Computed values

- reaction Mo(CO)6* + O* → Mo(CO)5* + CO2* on Mo(110) precovered with 9.1 O per nm², 1.75 nm² cell: r2SCAN+rVV10//rev-vdW-DF2 (remark: the same calculation in rev-vdW-DF2 missed its lab check on clean surfaces' barriers; the barrier may be too high, as the path starts above the reactants' lowest state; the saddle has no imaginary mode on a rigid slab; the clean surface's cell may differ in width) transition-state destabilisation relative to the clean surface, both energies referenced to the gas (positive = less stable) 2.61 eV
- aqueous cleavage of the Si-O bond of Si(OSiH3)(OH)2-OSiH3 (a cluster model of SiO2) by water (helped by acetic acid), 3 further explicit waters, etchant at 1 mol/L, associative path: B3LYP-D4/C-PCM (remark: this method missed its lab check) Gibbs energy change at 25 °C on going from the structure at the foot of the ωB97M-V barrier to the one at its top 81.6 kJ mol⁻¹
- low-density non-crystalline InGaZnO4 (mass density 5.24 g/cm³), metal atom (of those within 4 Å) whose 1s level changes most at an O vacancy (charge +2): HSE06 ΔSCF on r2SCAN geometries (remark: not checked against measurements; a learned potential made the glass; some sites aren't minima in HSE06; some sites include a lasting rearrangement of the glass) 1-standard-deviation spread of the In 3d XPS chemical shift over the 5 sites at which that atom is indium 0.41 eV
- gas-phase reaction CH3F → CH3 + F: PBE0-D3(BJ) BDE at 298 K 450.9 kJ mol⁻¹, entropy of reaction at 298 K and 1 bar 131 J/(mol K)
- N-site-doped GaN (P63mc, [S]/([S]+[N]) = 6.25%, N_S = 2.7×10²¹ cm⁻³), periodic array of neutral dopants, at the undoped r2SCAN lattice, no spin-orbit coupling: TASK on r2SCAN geometries (remark: not checked against measurements; its carriers are neither clearly free nor bound; the conduction band edge is ill-defined) doping-induced shift of the lowest level of the split conduction band edge -0.412 eV, spectral weight (split conduction band edge, lowest level) 71 %, energy of the second-lowest split conduction-band-edge level in the doped crystal relative to the undoped edge 1.111 eV, unfolded spectral weight of the second-lowest component of the split conduction band minimum 22 %
- Ga-Zn-O in the amorphous phase (Ga:Zn at. ratio 1:1), Ga atom (bonded to 4 O at 1.79 to 1.85 Å), defect-free, quenched sample 2: r2SCAN with semicore states (remark: such values missed their lab check; a learned potential made the glass) quadrupole interaction constant C_Q of the ⁷¹Ga nucleus -18.1 MHz
- hydroxylated monoclinic ZrO2(-111), with 4.5 bridging OH per nm², reaction O-H* + MoO2Cl2 → O-MoO2Cl* + HCl at a full inhibitor layer of butylphosphonic acid (bound by BuPO3H2 + OH* → PC4H10O3* + H2O; 4.5 per nm²), 1.33 nm² cell: rev-vdW-DF2//r2SCAN+rVV10 (remark: not checked against measurements; from a constrained structure, not a true saddle; the reference layer relaxed to a lower form) energy of the transition state with respect to the separated reactants 3.12 eV, activation energy from the adsorbed state 3.56 eV, TS energy on the inhibited surface relative to that on the uninhibited surface, each at its best site 4.83 eV
- 2H-molybdenum disulfide, C–C defect pair (C_S–C_S), 2H polytype, at the measured lattice, charge -2, atom: C with 1 C at 1.66 Å and 3 Mo at 2.03 Å, part of the defect: PBEsol ΔSCF on r2SCAN geometries (remark: such values missed their lab check) C 1s XPS chemical shift vs. C on the S site (q = -2) 0.61 eV
- wurtzite gallium nitride, vacancy–Li defect pair (V_N–Li_Ga), net spin 0 μB at charge +1 and 1 μB at charge 0: HSE06 (remark: one charge is never the lowest (negative U); such values missed their lab check) full width at half maximum of the emission band at 0 K for electron capture at charge +1 0.42 eV
- Rh adatom on free-standing 1L 1H-MoSe2 with a MoSe6 nanopore (one Mo and all six Se bonded to it absent): r2SCAN+rVV10 (remark: not checked against measurements; the empty opening is metastable; the atom falls into the opening, which then holds it; a hop in from further out wasn't calculated; leaving the opening costs more) out-of-plane migration barrier through the layer from the landing site 0.00 eV
- Ti solute at the (11-22)[1-100] STGB in hcp Ru, substituting for Ru, 1.06 solute atoms per nm²: LAK + Landauer transport (remark: the same calculation in r2SCAN missed its lab check on pure metals' clean boundaries; may not be converged) segregation-induced change in GB specific resistance 0.071 fΩ m², specific resistance 0.465 fΩ m², mean probability of electron backscattering at the interface 43.9 %, ballistic Landauer conductance per unit area 0.9451 ×10¹⁵ S/m²
- gas-phase ion-pair formation e⁻ + NtBu → tBu⁻ + N⁺ + e⁻, parent molecule: tert-butylnitrene: r2SCAN-D4//ωB97X-D3(BJ) (remark: not checked against measurements) minimum energy thermochemically required for the reaction at 0 K 17.98 eV
- amorphous oxide with a metal composition of In:Ga:Zn = 2:1:1, O atom (bonded to 3 In and 1 Zn at 1.93 to 2.21 Å), defect-free, quenched sample 6: HSE06 on r2SCAN geometries (remark: such values missed their lab check; a learned potential made the glass; the sign means little, as η is near 1) ¹⁷O QCC (C_Q) -1.62 MHz
- Mo–Sn pair (neutral atoms, isolated), lowest electronic state found, relative to the separate atoms: scalar-relativistic r2SCAN (remark: not checked against measurements) interatomic potential energy U(r) at r = 1.4 Å 47.52 eV, interatomic potential energy U(r) at r = 1.5 Å 31.70 eV, interatomic potential energy U(r) at r = 1.6 Å 20.33 eV, interatomic potential energy U(r) at r = 1.8 Å 7.586 eV, interatomic potential energy U(r) at r = 2 Å 1.953 eV, interatomic potential energy U(r) at r = 2.2 Å -0.373 eV
- gaseous Mo(allyl)(CO)2⁺, singlet, cation of: (allyl)dicarbonylmolybdenum: ωB97M-V//ωB97X-D3(BJ) E(triplet) − E(singlet) 0.24 eV
- AlMe3 adsorbed on β-Si3N4(10-10) with 4.5 NH2 and 4.5 NH per nm², coverage 0.76 per nm², intact: RPBE-D3//r2SCAN+rVV10 (remark: not checked against measurements) binding energy relative to ½ Al2Me6(g) (negative = more stable than the free dimer) -1.06 eV